DFT results

formula & symmetry & case & method & result & measured \\
\hline
Ca$_{2}$FeN$_{3}$ & C2/c & - & r2SCAN & magnetic moment 0.00 μB/atom & - \\
CsK2LiGe2Si2 & Cmcm & (100) surface & r2SCAN & surface energy 0.23 J/m2 & - \\
ScHf(CN$_{2}$)$_{2}$N & C2 & - & HSE06+D3 & calculated least direct gap 4.29 eV; density 4.89 g/cm³ & - \\
CdZnSnSb$_{2}$Te & P3m1 & temperature: 300, doping: 20 & r2SCAN & conductivity mass with 10²⁰ electrons per cm³ at 300 K 0.23 mₑ; complexity factor with 10²⁰ electrons per cm³ at 300 K 4.4; conductivity mass with 10²⁰ holes per cm³ at 300 K 0.50 mₑ; complexity factor with 10²⁰ holes per cm³ at 300 K 2.0; two-signed Seebeck coefficient at 300 K -31 μV/K & - \\
Ga$_{2}$Se & P$\bar{1}$ & - & r2SCAN+rVV10 & density 5.33 g/cm³; energy above competing phases 48 meV/atom; cohesive energy 3.32 eV/atom; states at Fermi level 0.12 per eV per atom & Ga2Se (phase not stated): density 5.024 g/cm³ \\
CuO & Cc & - & r2SCAN+U & bulk modulus 160 GPa & - \\
Sc$_{2}$WTe$_{5}$ & P1 & - & r2SCAN+rVV10 & density 6.63 g/cm³; energy above competing phases 62 meV/atom; cohesive energy 4.55 eV/atom; states at Fermi level 0.23 per eV per atom & - \\
Ca2NiAg & P4/mmm & - & r2SCAN & formation energy -0.05 eV/atom & - \\